First-principles data

When the reaction GeCl2(g) + Cl* → GeCl3* (insertion in a surface bond) at a surface Ge atom on Cl/Ge(110) (1.36 nm² surface cell) is calculated with r2SCAN+rVV10 (remark: includes the strain of a crowded layer), the new Ge-Ge bond length in the product is 2.51 angstrom and the interatomic distance of the newly created Ge-Cl bond in the reaction product is 2.20 angstrom. When the reaction Ge2H6(g) → GeH3* + GeH3* (dissociative adsorption; GeH3 goes to the Ge atom and GeH3 to the Ga atom) at the two atoms of one dimer (bare Ge and bare Ga) on H-terminated Ge(001)-(2×1) except at the reaction site (2.56 nm² surface cell) is calculated with r2SCAN+rVV10, the new Ge-Ge bond length in the product is 2.42 angstrom and the interatomic distance of the newly created Ge-Ga bond in the reaction product is 2.42 angstrom.